amorphous InGaZnO4 (a-InGaZnO4), Zn atom (neighbours O at 1.81, 1.82 and 2.05 Å; nearest metal Ga at 2.94 Å; 2.38 Å from the defect) at an O vacancy (charge +1; the missing O was bonded to 2 Ga and 1 Zn; nearest metals Ga at 1.8 Å, Ga at 1.8 Å, Zn at 2.4 Å, Ga at 3.9 Å and In at 3.9 Å)
functional: HSE06 on r2SCAN geometries
remark: a learned potential made the glass; this form is never the stable one in HSE06
site-projected s spin magnetisation (PAW sphere): -0.001 electrons
p-orbital spin population in the atom's PAW sphere: 0.004 electrons
local d spin magnetization in the PAW sphere: 0.007 electrons